With r²SCAN, we obtain for SrScSn in I4/mmm, No. 139 a surface energy of the most stable facet and termination of 0.40 J m⁻² and a WF of the most easily formed facet in its most stable termination of 2.48 eV.
With r²SCAN, we obtain for AcPdGa<sub>3</sub> in Cmcm, No. 63 a surface energy of the most stable facet and termination of 0.88 J m⁻² and a WF of the most easily formed facet in its most stable termination of 3.73 eV.